Simulation summary

Crystal  Symmetry  System  Functional  Result
SnAg5Sc6  -  (001) thin film, about 7 Å thick ({110} on the underlying cubic axes), with Mg for the outermost Ag  DFT (PBEsol)  vacuum work function 4.09 eV
AlV3Nb2  P63/mmc  (10-10) surface plane, 4.2 Å film  r2SCAN meta-GGA  average nearest-neighbor distance 2.387 Å; z_max − z_min of the slab's atomic positions 2.727 Å; shortest interatomic distance 2.213 Å
PbLa2I2  P-3m1  freestanding sheet, 1 layer  HISS+SOC  average electron effective mass 0.25 m₀
La2AgSn2  -  (100) film, about 8 Å thick (on the ordered crystal's own axes), with Y for the outermost La  HSE06 hybrid DFT  computed bandgap energy 0.00 eV
Ni13Cu3  Amm2  -  r2SCAN meta-GGA  D(E) averaged from about 0.4 eV below to about 0.4 eV above E_F 1.084 states/eV per atom; spin polarization near E_F -71.68 %; maximum local spin moment 0.789 Bohr magnetons
ordered In0.5Al0.5As0.25Sb0.75  P3m1  (11-20) surface plane, 4.4 Å film  EV93  computed E_g^dir 1.770 eV
PtTa8  Fmmm  -  HSE03  D(E) averaged from about 0.2 eV below to about 0.2 eV above E_F 0.731 states/eV per atom
InAl2As3  Cc  -  HISS  computed largest E_g near the Fermi energy 2.394 eV; computed HOMO-LUMO gap 2.394 eV